Calculated properties

Formula; Symmetry; System; Functional; Computed E_gap [eV]; observed
wolframite InTaO4; P2/c; -; DD-RSH-CAM with spin-orbit coupling; 6.52; -
CsLaZnTe3; Cmcm; start: r²SCAN; GW (G0W0 from r²SCAN); 2.71; band gap 2.12 eV (orthorhombic, approximate)